crystal & symmetry & case & method & remark & net magnetization [μ_B/atom] & experiment \\
\hline
VSe & P6$_{3}$/mmc & - & MN12-SX & not the ground state & 1.5 & - \\
La$_{2}$MnO$_{2}$ & I4/mmm & - & DFT (r2SCAN) & not the ground state; doubtful: it relaxed to a cell whose proportions differ from the given one's by over 8% & 1.2 & - \\
LaMn$_{2}$Ge$_{2}$N & Cmmm & (001) plane strained biaxially by +2%, remaining dimensions unchanged & DFT (r2SCAN) & - & 0.0 & - \\
CoAg$_{7}$ & Fmmm & - & BEEF-vdW & - & 0.0 & - \\
B20 MnSi & P213 & +2.25% biaxial strain in the (001) plane, other dimensions held & DFT-LDA & - & 0.9 & unstrained MnSi (B20, P213): saturation moment per atom 0.2 μB (spontaneous moment per Mn; helimagnetic in zero field) \\
Co$_{2}$Fe & C2/c & under uniaxial strain of -1.2% in the [010] direction & DFT (PBEsol) & - & 1.9 & - \\
VSe2 & P63/mmc & on the lattice of VS2 & r²SCAN+D3(BJ)+SOC & - & 0.3 & - \\
NdSF & Cmme & - & DFT (PBEsol) & - & 0.0 & - \\
Sr$_{2}$FeO$_{2}$F$_{2}$ & I4/mmm & - & HSE03 & - & 0.6 & - \\
MgNiO2 & Pmmm & - & DD-r²SCANH & - & 0.0 & - \\
MgCoO$_{2}$ & P4/mmm & - & SOGGA & not the ground state & 0.6 & - \\
Fe$_{5}$Pb & P-3m1 & - & DFT (r2SCAN) & - & 2.2 & - \\
CaVZnF6 & P312 & +1.2% biaxial strain in the (0001) plane & DFT (PBEsol) & - & 0.3 & - \\
Co$_{6}$Zn$_{3}$Sn$_{2}$Pb & Immm & - & DFT (PBEsol) & - & 0.1 & - \\
Mn$_{2}$YBiO$_{6}$ & R3 & - & HISS & - & 0.8 & - \\
Sr2TiRuO6 & I4/m & at 10 GPa & hybrid DFT (HSE06) & - & 0.2 & - \\
Ca$_{2}$LaFeO$_{6}$ & Fm-3m & - & DFT (r2SCAN) & not the ground state & 0.3 & - \\
Hf$_{2}$VSSe$_{5}$ & P3m1 & - & DFT (PBEsol) & - & 0.1 & - \\
MnAu$_{2}$ & I4/mmm & - & TM & - & 1.3 & saturation moment per atom 1.16 μB (tetragonal, in a saturating field, field-induced ferromagnetic state, extrapolated to infinite field and 0 K, magnetization) \\
YVOSe2 & C2/m & - & DFT (PBEsol) & - & 0.4 & - \\
ZrCoNiSi$_{2}$ & I-4m2 & under uniaxial strain of -1% in the [001] direction & DFT-LDA & - & 0.1 & - \\
CoNi3Pd2 & P3m1 & on the lattice of CoNi3Cu2 & DFT (r2SCAN) & - & 0.7 & - \\
ScCo$_{2}$Ag & P4/mmm & - & DFT (r2SCAN) & - & 0.5 & - \\
ReTiMo$_{2}$Te$_{8}$ & Pmm2 & - & rVV10 & - & 0.0 & - \\
CaCuF$_{6}$ & R-3 & (0001) plane strained biaxially by +1.6%, remaining dimensions unchanged & hybrid DFT (HSE06) & - & 0.1 & - \\
Co$_{2}$GeS$_{4}$ & I-42m & - & vdW-DF-cx & - & 0.0 & - \\
Ti$_{2}$FeIr$_{2}$PdAl$_{2}$ & P-4m2 & - & DFT (PBEsol) & - & 0.1 & - \\
VMo$_{2}$S$_{5}$Se & P3m1 & - & vdW-DF2 & - & 0.1 & - \\
CaMnF6 & R-3 & - & r²SCAN+rVV10 & doubtful: it relaxed to a cell whose proportions differ from the given one's by over 8% & 0.4 & - \\
Cs$_{2}$MoOF$_{5}$ & I4mm & ε$_{biax}$ = -1.2% in the (001) plane & DFT (PBEsol) & - & 0.1 & - \\
FeBi$_{2}$ & I4/mcm & - & HISS & - & 1.1 & - \\
VO3 & P6322 & - & LDA+U & doubtful: the run may have ended in a false, metastable or unconverged electronic or spin state & 0.0 & - \\